{"compound": "Ru substituting for Si at the (011) twin boundary in MnP-type NiSi", "system": "3.01 solute atoms per nm²", "method": "r²SCAN", "remark": "the solute changed the boundary's structure", "minimum Ru-Si distance [Å]": 2.41, "minimum Ru-Ni distance [Å]": 2.50, "Bader-analysis charge state of the ruthenium solute (negative = electrons gained) [e]": -0.36, "expansion normal to the boundary relative to the clean boundary [Å]": 0.10}